First-principles data

crystal	space group	case	theory	remark	result
CoFeNi	No. 156	zinc-for-cobalt substitution, 11.1% Zn	PBEsol	-	DOS within ~0.4 eV of E_F 1.166 states/eV per atom; near-E_F spin polarization -46.06 %; net spin magnetic moment per cell 39.93 Bohr magnetons; highest spin moment of any atom 2.373 Bohr magnetons
CuFe2O6Sr3	No. 123	neutral interstitial oxygen, 48-atom cell, from the pure elements	PBEsol	-	energy of formation -2.6 eV
AlAs2Ga3In2Sb4	No. 8	-	PBEsol	-	calculated energy band gap 0.0 eV
Al2AsGa2Sb3	No. 160	-	PET-MAD-S 1.6 (machine-learned potential)	doubtful: the cell and its end members may not have kept one structure	energy of mixing ΔE_mix (reference states: GaAlSb2 and GaAlAs2, both in space group R3m) 15.64 meV/atom